Formula  Symmetry  System  Functional  Result
SrAu4In2  I4/mmm  -  r2SCAN meta-GGA  electronic DOS in a window of about ±0.2 eV centered on the Fermi energy 0.285 states/eV per atom
Sc8ZrN6  R-3  under an applied pressure of 1.5 GPa  HSE06 hybrid DFT  calculated band-gap energy 0.00 eV